Computed values

NiMn4N5 (R-3m) by r2SCAN => density 6.42 g/cc, E_coh per atom 4.56 eV/atom, D(E_F) 0.291 per eV per atom
Ca₃GaO (#221) by r2SCAN => density 3.15 g/cc, E_coh per atom 3.90 eV/atom, D(E_F) 0.311 per eV per atom
Li₇Sr₃Mg₃O₃F₁₃ (#129) by r2SCAN => density 3.56 g/cc, signed distance to the hull of all other phases (positive above) 27 meV atom⁻¹, E_coh per atom 4.87 eV/atom
V₂O₅ (#62) by r2SCAN+rVV10 => density 3.49 g/cc, signed distance to the hull of all other phases (positive above) 13 meV atom⁻¹, E_coh per atom 5.91 eV/atom [experiment: V2O5 (Pmmn): density 3.357 g/cm³, cohesive energy 5.68 eV per atom (atomization enthalpy at 298 K, from measured heats, thermochemical cycle)]
Sc2MgTiB4N2 (R3m) by r2SCAN => density 3.88 g/cc, signed distance to the hull of all other phases (positive above) 139 meV atom⁻¹, E_coh per atom 6.02 eV/atom, D(E_F) 0.24 per eV per atom
RbRhTe₂ (#164) by r2SCAN+rVV10 => density 6.30 g/cc, signed distance to the hull of all other phases (positive above) 10 meV atom⁻¹, E_coh per atom 3.61 eV/atom
TlAgAl₂Si₂O₈ (#146) by r2SCAN => density 3.65 g/cc, signed distance to the hull of all other phases (positive above) 48 meV atom⁻¹, E_coh per atom 5.74 eV/atom
Cd₂ZnBe₇Te₁₀ (#25) by r2SCAN+rVV10 => density 5.38 g/cc, signed distance to the hull of all other phases (positive above) 37 meV atom⁻¹, E_coh per atom 3.27 eV/atom
HfZr2C2 (P-3m1) by r2SCAN => density 8.27 g/cc, signed distance to the hull of all other phases (positive above) 35 meV atom⁻¹, E_coh per atom 7.47 eV/atom, D(E_F) 0.42 per eV per atom
Bi₂SnS₄ (#62) by r2SCAN => density 5.84 g/cc, signed distance to the hull of all other phases (positive above) 12 meV atom⁻¹, E_coh per atom 3.22 eV/atom
IrAlGe (P4mm) by r2SCAN => density 10.04 g/cc, signed distance to the hull of all other phases (positive above) 274 meV atom⁻¹, E_coh per atom 5.28 eV/atom, D(E_F) 0.281 per eV per atom
CoPtO₃ (#148) by r2SCAN => density 9.39 g/cc, signed distance to the hull of all other phases (positive above) 145 meV atom⁻¹, E_coh per atom 4.62 eV/atom
Pt₃Te (#139) by r2SCAN+D4 => density 15.31 g/cc, signed distance to the hull of all other phases (positive above) 76 meV atom⁻¹, D(E_F) 0.80 per eV per atom
Ba₆Sn₂NBr (#87) by r2SCAN => density 4.90 g/cc, signed distance to the hull of all other phases (positive above) 38 meV atom⁻¹, E_coh per atom 3.49 eV/atom
FeSi-type MnSi by r2SCAN => density 5.83 g/cc, signed distance to the hull of all other phases (positive above) -11 meV atom⁻¹, E_coh per atom 4.28 eV/atom, D(E_F) 0.25 per eV per atom [experiment: density 5.9 g/cm³ (288 K)]
Li₇MgTe₂ (#160) by r2SCAN+rVV10 => density 2.63 g/cc, signed distance to the hull of all other phases (positive above) 128 meV atom⁻¹, E_coh per atom 2.41 eV/atom, D(E_F) 0.23 per eV per atom
Mg₃Ti₂AlB₁₂ (#183) by r2SCAN => density 3.33 g/cc, signed distance to the hull of all other phases (positive above) 22 meV atom⁻¹, E_coh per atom 5.60 eV/atom, D(E_F) 0.15 per eV per atom
BaLaAg2O4 (P4/mmm) by r2SCAN => density 7.21 g/cc, signed distance to the hull of all other phases (positive above) 101 meV atom⁻¹, E_coh per atom 4.79 eV/atom, D(E_F) 0.11 per eV per atom
MgNi₂O₃ (#71) by r2SCAN+U => density 5.72 g/cc, signed distance to the hull of all other phases (positive above) 3 meV atom⁻¹
Cs₂CuVTe₄ (#29) by r2SCAN => density 4.64 g/cc, signed distance to the hull of all other phases (positive above) 16 meV atom⁻¹, E_coh per atom 3.14 eV/atom
Y₂PaCo₂ (#15) by PBEsol => density 8.58 g/cc, D(E_F) 1.01 per eV per atom
BiSbSe₃ (#10) by r2SCAN+rVV10 => density 6.68 g/cc, E_coh per atom 3.03 eV/atom
Cu₂MgGeTe₄ (#121) by r2SCAN+rVV10 => density 5.44 g/cc, signed distance to the hull of all other phases (positive above) 31 meV atom⁻¹, E_coh per atom 3.33 eV/atom
Mn₁₀FeGe₉N₂₀ (#82) by r2SCAN => density 5.48 g/cc, signed distance to the hull of all other phases (positive above) 15 meV atom⁻¹, E_coh per atom 4.58 eV/atom, D(E_F) 0.05 per eV per atom